Computed values

Q: What does r²SCAN give for Al at a Σ = 11 (113)[1-10] symmetric tilt GB in body-centred cubic Mo (substitutional at a Mo site 1.1 Å from the GB plane, one solute per 0.99 nm²) (remark: this method missed its lab check)?
A: The segregation energy relative to a substitutional site in bulk Mo (negative = favorable segregation) is -0.09 eV.

Task: estimate the RPBE result for interfacial Ru at coincident Mo(001)/TiN(001) (1 solute per 0.79 nm², 8:9 surface unit cell match, twist angle 45°, TiN strain -0.7% and -0.7%) (remark: not checked against measurements; an idealized interface, with no sites tried inside the TiN).
Answer: lowest segregation energy, referenced to a substitutional site in bulk Mo (negative values favour segregation) -1.82 eV

Task: estimate the PBEsol result for interfacial Al in the Mo(110)/Si3N4(0001) coincidence interface (beta polymorph of Si3N4) (1 solute per 1.05 nm², 15:2 surface unit cell match, twist angle 19.5°, Si3N4 strain 3.6% and 1.5%) (remark: not checked against measurements; an idealized interface, with no sites tried inside the Si3N4).
Answer: lowest segregation energy, referenced to a substitutional site in bulk Mo (negative values favour segregation) -0.26 eV

Task: estimate the r²SCAN result for Mg segregated to the coincidence interface between Mo(110) and Ru(0001) (substituting on the most open Mo site, one solute atom per 1.05 nm², matched at 15:16 surface cells, rotated by 24.7°, Ru strained by 3% and 0.9%) (remark: not checked against measurements; an idealized interface, with no sites tried inside the Ru).
Answer: segregation energy relative to a substitutional site in bulk Mo (negative = favorable segregation) -0.30 eV

Q: What does r²SCAN give for Ru segregant at the O-terminated Mo(110)/SiO2(0001) coincidence interface (SiO2 as α-quartz) (substituting for Mo 0.8 Å from the interface plane, one solute atom per 1.19 nm², matched at 17:6 surface cells, rotated by 4.7°, SiO2 strained by -0.9% and -4.3%) (remark: not checked against measurements; an idealized interface, with no sites tried inside the SiO2; the partner has distorted)?
A: The segregation energy relative to a substitutional site in bulk Mo (negative = favorable segregation) is -0.40 eV.

Q: What does r²SCAN give for tungsten segregated at the Mo(110)∥N-terminated wz-AlN(000-1) coincidence interface (1 solute per 0.84 nm², 6:5 surface unit cell match, twist angle 19.5°, AlN strain 1.4% and -0.6%) (remark: not checked against measurements; an idealized interface, with no sites tried inside the AlN)?
A: The lowest segregation energy, referenced to a substitutional site in bulk Mo (negative values favour segregation) is -0.01 eV.

Q: What does r²SCAN give for Mg at the Mo(110)/α-Al2O3(0001) coincidence interface with Al-terminated α-Al2O3 (most favourable interstitial site, a single solute atom per 0.77 nm², 11:4 in-plane cell ratio, misoriented by 7.1°, Al2O3 strained 2.4%/-3.9%) (remark: not checked against measurements; an idealized interface, with no sites tried inside the Al2O3; the cell's two interfaces act on each other across the thin layer)?
A: The segregation energy relative to a substitutional site in bulk Mo (negative = favorable segregation) is -1.86 eV.

Q: What does RPBE give for F at the Mo(110)/TaN(0001) coincidence interface with N-terminated WC-type TaN (1 solute per 1.05 nm², 15:14 surface unit cell match, twist angle 0.4°, TaN strain 1.4% and -0.7%) (remark: not checked against measurements; an idealized interface, with no sites tried inside the TaN)?
A: The lowest segregation energy, referenced to a substitutional site in bulk Mo (negative values favour segregation) is -1.77 eV.